Mg2HfGa5 (space group I4/mmm, tetragonal) by PBEsol => compression modulus 78 GPa
CaCu2Al (space group R-3m) by SOGGA (remark: doubtful: it includes the strain energy of another functional's geometry) => formation energy per atom -0.19 eV/atom